* ordered Ge0.125Si0.875C (P3m1, No. 156), uniaxial strain ε = +2% along [0001]: r2SCAN+rVV10 calculated energy band gap 2.17 eV
* ZrSnO4 (Pc, No. 7): PBE effective mass of electrons 0.53 m₀